First-principles data

In experiments on UAl3 (Pm-3m), the density is 6.7 g/cm³ (293 K).
Task: estimate the r2SCAN result for UAl₃ in Pm3̄m.
Answer: crystallographic density Dx 6.72 g/cm³, decomposition energy ΔEd (compound minus competing phases) -37 meV atom⁻¹, energy of cohesion 4.34 eV atom⁻¹ and DOS at EF 0.50 per eV per atom

Q: What does r2SCAN give for TlMo₆S₈ in R3̄?
A: The crystallographic density Dx is 5.82 g/cm³, the decomposition energy ΔEd (compound minus competing phases) is 35 meV atom⁻¹, the energy of cohesion is 4.72 eV atom⁻¹ and the DOS at EF is 0.61 per eV per atom.

Task: estimate the r²SCAN+rVV10 result for TlInCl4 in I-42m.
Answer: crystallographic density Dx 3.97 g/cm³, decomposition energy ΔEd (compound minus competing phases) 63 meV atom⁻¹ and energy of cohesion 3.05 eV atom⁻¹

Experimentally, ThP (Fm-3m) has a density of 8.813 g/cm³ (X-ray) and a cohesive energy of 1270 kJ/mol, or 6.581 eV per atom (heats of formation).
Task: estimate the r²SCAN+rVV10 result for rock-salt ThP.
Answer: crystallographic density Dx 8.72 g/cm³, decomposition energy ΔEd (compound minus competing phases) -301 meV atom⁻¹, energy of cohesion 6.73 eV atom⁻¹ and DOS at EF 0.59 per eV per atom